Calculated properties

[r2SCAN on r2SCAN+rVV10 geometries] Al₃O₃N with an amorphous structure, reaction Al-O + H2O → Al-OH + H-O of one molecule with one Al-O bond, at one Al–O bond (1.74 Å) chosen for its low-lying transition state, where the attacked Al has 3 O and 1 N neighbors and the leaving O has 3 Al, at 117° and 126° to the bond (remark: barely checked against measurements; a learned potential made the glass; other bonds change too; probably about 0.2 eV too low, to judge by coupled cluster on molecules; the search is unsure in glasses with a metal; includes the molecule's move from another atom, where it may react more easily; the attacked bond doesn't fully break): transition-state energy above the molecule's lowest state beside the bond = 0.72 eV
[HSE] interstitial H in a stack of amorphous HfO2 and amorphous SiO2 between TiN(001) electrodes with 1.7 more O per nm², 1.0 Å from the electrode's outer plane at interface 1 (with the amorphous HfO2), 8.6×10¹³ per cm² (remark: one site in one model; not checked against measurements): E_f(EF,electrode) relative to molecular H₂ = 0.32 eV
[ωB97M-V//ωB97X-D3(BJ)] gas-phase ion-pair formation e⁻ + SnH2Me2 → SnHMe2⁺ + H⁻ + e⁻ (remark: not checked against measurements): thermodynamic threshold energy at 0 K = 9.13 eV
[rev-vdW-DF2] adsorbed HI + adsorbed O → adsorbed OH + adsorbed I over W(110) (remark: not checked against measurements): ΔEr (each adsorbed species calculated separately) = -1.11 eV
[r2SCAN+rVV10] polar orthorhombic (Pca21) HfO2 with Sc on 6.25% of the cation sites and compensating vacancies on 1.56% of the O sites, (111) film at +3% biaxial strain, one quasi-random Hf30Sc2O63 cell: Born effective charge Z* of Sc (average) = 3.90 e, Born effective charge Z* of Hf (average) = 5.17 e, Born effective charge Z* of O (average) = -2.59 e
[RPBE//rev-vdW-DF2] elementary step SiH₃Cl* → SiH₃* + Cl* on NiSi(111) (Ni/Si termination, Si precoverage 2.6 nm⁻²), 1.16 nm² of surface per periodic cell (remark: the path may rise further; only an estimate, as no saddle converged): reverse barrier referenced to the products adsorbed separately = 1.56 eV, transition-state energy relative to the gas-phase reactant = 0.95 eV
[r²SCAN] amorphous multicomponent oxide with In, Ga and Zn cations in a mole ratio of 5:1:6, Zn atom (bonded to 4 O at 1.95 to 2.00 Å) (the lower in coupling of 2 such), quenched, defect-free, sample ID 1 (remark: such values missed their lab check; a learned potential made the glass): ⁶⁷Zn quadrupolar coupling constant C_Q = -7.7 MHz, η (EFG) = 0.73
[ωB97M-V/SMD//B3LYP-D4 with no outer waters] aqueous species CrF₃(OH)₂(H₂O)²⁻, S = 3/2 state in an octahedral environment: IAO partial charge of Cr = 1.56 e, average F ligand charge (IAO) = -0.76 e, net IAO charge on the coordinated water molecule = 0.11 e, IAO charge per coordinated OH group (avg.) = -0.69 e, highest IAO charge on any H atom = 0.425 e, Cr spin population = 2.86
[ωB97M-V/SMD//B3LYP-D4 with 12 explicit outer waters] [Cr(NH₃)₃(OH)(H₂O)₂]²⁺ in aqueous solution, S = 3/2 state in an octahedral environment: net IAO charge on the outer-sphere waters = 0.24 e
[r2SCAN+rVV10//rev-vdW-DF2] CH₃O on Si-terminated Mo₅Si₃(110) (remark: the same calculation in rev-vdW-DF2 missed its lab check): formation energy referenced to gas-phase CH₄, H₂O and H₂ = -0.05 eV
[rev-vdW-DF2] CH₃C(CH)CH₃(ads) on Ir(111) (remark: some starts fell apart, so it may be short-lived): d_min(C–Ir), adsorbate C to surface Ir = 2.09 Å, longest C-C bond length in the adsorbate = 1.53 Å
[BEEF-vdW on rescaled rev-vdW-DF2 geometries] N in place of one Ta atom in the top plane of the Ta(110) surface, N relaxes off the site (remark: the same calculation in rev-vdW-DF2 missed its lab check on pure metals): E_form(N_Ta) with respect to NH₃(g) − 3/2 H₂(g) and solid Ta = -0.52 eV, E_segr from a like site at 4.6 Å depth to this site (negative if exothermic) = -1.53 eV
[B2GP-PLYP-D3(BJ)//ωB97X-D3(BJ)] the gas-phase dissociative ionization e⁻ + Ru(EtCp)Et(CO) → Ru(EtCp)Et + CO⁺ + 2 e⁻ (remark: not checked against measurements): thermodynamic threshold energy at 0 K = 16.48 eV
[rev-vdW-DF2] adatom of S on free-standing monolayer WS2 (2H) under 2% biaxial compression (remark: not checked against measurements): binding energy of the free neutral atom to the sheet (positive if bound) = 1.95 eV
[r2SCAN with semicore states] amorphous multicomponent oxide with In, Ga and Zn cations in a mole ratio of 4:2:3, O atom (bonded to 1 In, 1 Ga and 1 Zn at 1.83 to 2.19 Å), quenched, defect-free, sample ID 5 (remark: such values missed their lab check; a learned potential made the glass): NQCC C_Q for ¹⁷O = 4.69 MHz
[PBEsol on r2SCAN geometries] Pt (space group Fm-3m), Li on Pt's site at the intrinsic stacking fault on (111) (remark: not checked against measurements): segregation energy at the site closest to the fault plane (negative = bound) = 0.026 eV, E_seg at the most stable site near the fault, negative for binding = -0.046 eV
[DD-PBE0 on HSE06 geometries] β-Si₃N₄, phosphorus replacing silicon (P_{Si}), charge -2, spin 1/2, about C1 symmetry, nucleus: Si with 4 N at 1.72 to 1.75 Å, 2.59 Å from the atom with the most spin (remark: this charge is never the stable one; the isotropic part lacks core polarization): ²⁹Si isotropic hyperfine coupling constant = -13.1 MHz, A_dip(²⁹Si) (A∥ = A_iso + 2A_dip) = -2.09 MHz
[CCSD(T)//ωB97X-D3(BJ)] gas-phase dissociative ionization e⁻ + TeH(NMe2) → TeH + NMe2⁺ + 2 e⁻ (remark: not checked against measurements; a ground state's spin is unsure; the ion is taken intact, though it has a lower isomer): thermodynamic threshold energy at 0 K = 10.64 eV
[PBEsol on rescaled r2SCAN geometries] NiAl (space group Pm3̄m, cubic), unsupported 0.61-nm-thick nanosheet with (110) faces, made, 3-atomic-layer slab, ordered Cl adsorption on the top side at a coverage of 8.6 × 10¹⁴ atoms/cm², conduction along [11̄0] at 300 K (remark: not checked against measurements; the adsorbed atoms are so close that they probably repel and overlap): width-normalized ballistic conductance = 4.93 G₀/nm, specific ballistic conductance Gb/A = 0.629 ×10¹⁵ S/m², ballistic conductance per area normalized to the bulk value = 0.610, conductivity normalised by its bulk value at the same constant τ = 0.366, ballistic conductance normalized to the clean-film value in the same crystallographic direction = 0.713
[HSE] baddeleyite-type HfO₂, osmium replacing hafnium (Os_{Hf}), spin magnetic moments of 1 and 0 μB in charge states -3 and -4, respectively, metastable in charge state -3 (remark: one charge is never the lowest (negative U); the host also self-traps holes; such values missed their lab check): free-to-bound emission linewidth at 0 K (hole capture in charge state -4) = 0.50 eV
[r2SCAN+rVV10] amorphous SiO₂ with one OH group per six Si atoms (Si₃₆O₇₅H₆ model), reaction Si-OH + H2 → Si-H + H2O of one molecule with one Si-OH bond, at one 1.62 Å bond picked for a low transition state, with the attacked Si bonded to 4 O, and the leaving O to 1 H and 1 Si at an angle of 118° to the bond, in the product (remark: the glass is a bond-switching model): Bader charge on the attacked Si atom = 3.12 e, Bader charge on the attacking H atom of the molecule = -0.66 e
[ωB97M-V/C-PCM//B3LYP-D4] aqueous cleavage of the Si-P bond of SiH2(OH)-PH2 (a cluster model of phosphorus-doped silicon) by HF2⁻, with 3 extra explicit water molecules and 1 M etchant, via an associative route (remark: this method missed its lab check; no saddle was found, so a constrained structure stands in for it): free energy of the Si–F bond-forming transition state TS1 relative to the isolated reactants at 25 °C = 56.6 kJ/mol
[ωB97M-V//ωB97X-D3(BJ)] gaseous W(CO)2, name: dicarbonyltungsten (remark: spin-contaminated): W-centred 6s character of the orbital holding the additional electron in the structurally relaxed anion = 56 %, W-centred 5d character of the orbital holding the additional electron in the structurally relaxed anion = 14 %, C-centred 2s character of the orbital holding the additional electron in the structurally relaxed anion = 8 %, fraction of the relaxed anion's excess-electron orbital outside the occupied free-atom shells = 22 %, root-mean-square (RMS) radius of the orbital occupied by the extra electron in the geometry-optimized anion = 2.1 Å
[ωB97M(2)//PBE0-D3(BJ)] gas-phase reaction GeMe → Ge + Me: enthalpy of bond dissociation at 298 K = 253.2 kJ/mol
[optB88-vdW//rev-vdW-DF2] CH₃N* → CH₃* + N* step on the Ni-terminated δ-Ni₂Si(100) slab (axes b < a < c) (remark: not checked against measurements): ΔEr (each adsorbed species calculated separately) = 0.44 eV
[CCSD(T)//ωB97X-D3(BJ)] electron-impact cracking of CoCl₂(NH₂) gas to CoCl₂⁺ + NH₂ + 2e⁻ (remark: not checked against measurements): thermodynamic threshold energy at 0 K = 12.04 eV
[r2SCAN+rVV10] Cl-covered Si(001)-(2×1) with rebonded SB step edges, apart from the reacting sites, reaction H* + H* → H2(g) (recombinative desorption) at two neighbouring rebonded atoms at a step's foot (Ge-H and Ge-H), cell cross-section 4.73 nm² parallel to the surface: ZPE contribution to the activation energy = -0.08 eV
[HSE] bixbyite In₂O₃, palladium replacing indium (Pd_{In}), ground-state structure at each charge state q (remark: not checked against measurements): relaxation volume of the defect with charge 0 = -3.7 Å³
[r2SCAN on r2SCAN+rVV10 geometries] α-cristobalite SiO₂(101) slab with single (Q3) silanols at a coverage of 4.9 nm⁻², Hf atom (in C12H34HfN4; bonded to 4 N, and to O of the surface) of reacted Hf(NEtMe)4 (turned into C12H34HfN4 (with H2 from the slab, on O)), coverage 0.61 × 10¹⁴ cm⁻² (remark: other products may be lower): ground-state Bader charge of Hf = 2.42 e, Bader charge of Hf with the core hole (hole charge included) = 2.45 e, gain in QTAIM electron population of the adsorbate due to the core hole (exaggerates the charge transfer) = 0.20
[one-shot HSE06 on r2SCAN+rVV10 orbitals and geometries] free-standing rock-salt (Fm-3m) MgO(210) slab with 16 cation layers, 2 by 1 cell, each surface having taken up 2 H₂O for every 39 Å² (remark: the same calculation in r2SCAN+rVV10 missed its lab check): surface energy γ (mean of both faces, relative to the crystal and free H2O at 0 K) = 0.27 J m⁻², integral adsorption energy per H₂O, starting from the uncovered film (negative for exothermic uptake) = -1.796 eV
[r2SCAN-D4//ωB97X-D3(BJ)] gas-phase dissociation B(allyl)Me2 → B(allyl)Me + CH3 (remark: not checked against measurements): bond dissociation energy D_0 = 3.24 eV
[CCSD(T)//ωB97X-D3(BJ)] metathesis reaction AlCl₃ + AlI₃ → AlCl₂I + AlClI₂ in the gas phase (remark: not checked against measurements): enthalpy of reaction at 298 K = 2.6 kJ/mol